formula; space group; case; theory; remark; result
N-substituted t-phase Hf0.5Zr0.5O2 (space group P42/nmc), 3.12% of anion sites N, 1.56% of O sites vacant for charge compensation; -; Hf16Zr16O61N2 SQS supercell, one configuration, matched to the polar phase's (001) plane at 0% biaxial strain, own lowest-energy orientation; r²SCAN+rVV10; -; d_mean(O), bond length 2.138 Å
palladium silicide (Pd2Si); P-62m; aluminum at the palladium position, energetically preferred site among the inequivalent ones; optB86b-vdW on r²SCAN geometries; not checked against measurements; heat of solution of aluminum (references: bulk Al and bulk Pd) 0.44 eV
low-cristobalite SiO2(101) (single-silanol coverage: 4.9 nm⁻²); -; band of the umbrella of CH3 bonded to Si (3 modes per cell) at the reacting site before the step O-SiMe3* + AlCl3 → O-AlCl2* + SiMe3Cl (earlier: SiMe3(NMe2) binds at O-H and loses NMe2 as HNMe2), A_cell = 1.6 nm²; DFT (PBEsol); such values missed their lab check in r2SCAN+rVV10; harmonic freq. (intensity-weighted avg.) 1216 cm^-1
hydroxylated (-111) surface of monoclinic ZrO2 with 4.5 bridging OH groups per nm²; -; "C atom (bonded to 3 H and C; C-C 1.53 Å) of intact adsorbed AlEt3, coverage = 0.75/nm2"; r²SCAN+rVV10; a bond of the surface opens; "shortest C–H bond length 1.09 Å; length of the longest carbon–hydrogen bond 1.10 Å; height above the topmost non-hydrogen atom of the adsorbate-free surface 2.0 Å"
a free-standing (-111) film of 6 cation layers cut from monoclinic (P21/c) HfO2; -; with 2 H2O taken up on each face, doped with 2 Gd for Hf and 1 O vacancy per 44 Å² cell, dopants in the middle layers; r²SCAN+rVV10; "not checked against measurements; sensitive to the arrangement of H; the k-mesh can miss a band edge; 4f levels left out"; "higher of the two faces' vacuum levels minus the valence band edge energy 6.58 eV; E_vac − E_VBM at the surface with the lower E_vac 6.02 eV; electron affinity referenced to the higher of the slab's two vacuum levels 2.60 eV; electron affinity (E_vac − EC), lower-E_vac surface 2.03 eV; theoretical bandgap energy (counting any surface states) 4.0 eV"
A-lanthanum oxide; -; carbon at the oxygen position, net magnetization 1 μB (q = +1), 2 μB (q = 0), metastable geometry for q = 0; HSE06 + one-dimensional multiphonon theory; "one charge is never the lowest (negative U); from an extrapolated curve; near or past the s-wave limit, so it only shows fast capture; such values missed their lab check badly, and real capture can be far faster"; "direct NMP electron capture cross section, 300 K, charge state +1 4.5e-14 cm²; direct NMP electron capture cross section, 150 K, charge state +1 8.5e-14 cm²; direct NMP electron capture cross section, 450 K, charge state +1 3e-14 cm²; nonradiative electron capture coefficient at 300 K, direct multiphonon emission, for a center initially in charge state +1 5.2e-07 cm³/s; thermal activation energy of σn near 300 K, electron capture at q = +1 -0.02 eV"
zincblende boron arsenide; -; carbon at the arsenic position, charge -1, Td symmetry, local vibrational mode: the 4th highest of 4, 3-fold degenerate, in a phonon gap; DFT (r2SCAN); its lab check passed, but had no case like this; "harmonic frequency 429 cm^-1; harmonic frequency with ¹³C substituted for ¹²C at the defect C atom 423 cm^-1"
amorphous gallium zinc oxide with an atomic Ga:Zn ratio of 1:2; -; "Zn atom (with a share of the trapped electrons; neighbours O at 1.93, 2.04 and 2.05 Å; nearest metal Zn at 2.48 Å; 4.13 Å from the defect) at interstitial H (charge -1; as a hydroxyl; nearest metals Zn at 2.3 Å, Zn at 2.4 Å, Zn at 2.6 Å, Zn at 2.7 Å and Ga at 3.0 Å)"; HSE06 ΔSCF on r²SCAN geometries; "not checked against measurements; a learned potential made the glass; metals trap two of the electrons, and in HSE06 such forms are almost never as stable as charge +1; includes a lasting rearrangement of the glass; without the cell's charged background, about 0.2 eV higher per unit of positive charge"; Zn 2p core-level binding energy shift relative to the Zn average in the defect-free film -0.53 eV